Simulation summary

## Tl₂PbZrS₄ (C2/c, No. 15)
r2SCAN results
formation energy from the elements: -1.1 eV per atom

## BaAg₂SnSe₄ (Ama2, No. 40)
r2SCAN results
formation energy from the elements: -0.9 eV per atom

## beta-BiAsO₄
r2SCAN results
formation energy from the elements: -1.4 eV per atom
experimental value: BiAsO4 (phase not stated): formation enthalpy = -795.21 kJ/mol (298.15 K)

## MnFeB₃ (Cmcm, No. 63)
r2SCAN results
formation energy from the elements: -0.3 eV per atom

## AgCd2AlS4 (I-4)
r2SCAN results
formation energy from the elements: -0.9 eV per atom

## K2VS2F (P-3m1)
r²SCAN+rVV10 results
formation energy from the elements: -1.9 eV per atom

## La2BiO2 (I4/mmm)
r²SCAN+rVV10 results
formation energy from the elements: -3.0 eV per atom

## La₃In₂Ga₃O₁₂ (Ia3̄d, No. 230)
HSE06 results
formation energy from the elements: -2.6 eV per atom

## BaYInO₄ (Pca2₁, No. 29)
HSE06 results
formation energy from the elements: -2.6 eV per atom

## ZrW7 (P4/mmm)
optB86b-vdW results
formation energy from the elements: 0.0 eV per atom

## Na₃AgSn₂O₆ (C2/m, No. 12)
r²SCANh results
formation energy from the elements: -1.6 eV per atom

## Ta₂W₅ (R3̄m, No. 166)
r2SCAN results
formation energy from the elements: -0.1 eV per atom

## SrNd₂Si₂Se₈ (Cc, No. 9), ISPIN = 1
r²SCAN+rVV10 results
formation energy from the elements: -1.5 eV per atom

## Th₃C₂O (Immm, No. 71)
r2SCAN results
formation energy from the elements: -1.3 eV per atom

## Ni-diopside (CaNiSi₂O₆)
r2SCAN results
formation energy from the elements: -2.8 eV per atom

## CdZn4S5 (P3m1)
r2SCAN results
formation energy from the elements: -0.9 eV per atom